{"formula": "Ga4TeSe2S", "sg": "P3m1", "case": "-3.6% biaxial strain in the (0001) plane", "xc": "GW (G0W0 from PBE)", "calculated E_g^dir [eV]": 1.415}